DFT results

| compound | case | theory | O-Ga distance at the transition state (a bond that the reaction forms) [Å] | H-As distance at the transition state (a bond that the reaction forms) [Å] | O-H distance at the transition state (a bond that the reaction breaks) [Å] | lower bound on the transition state's imaginary frequency [cm-1] |
|---|---|---|---|---|---|---|
| clean GaAs(110) | reaction H2O(g) → OH* + H* (dissociative adsorption; OH goes to the Ga atom and H to the As atom) at two top atoms that face each other across a trough (bare Ga and bare As), 1.35 nm² cell | r²SCAN+rVV10 | 1.91 | 1.63 | 1.58 | 507 |